Calculated properties

TaPt2Se2S3Te (Cm) by GGA-PBEsol (remark: doubtful: it includes the strain energy of another functional's geometry) => E_mix (ref. TaPt2Se5Te and TaPt2S5Te, both Cm) -27.20 meV atom⁻¹